[DFT (PBEsol)] Rh2Si (Pnma), Co2Si-type structure, axes b < a < c, in shear on (101) along [010], other stresses relaxed (remark: not checked against measurements): engineering shear strain γ at the ideal shear strength = 14 %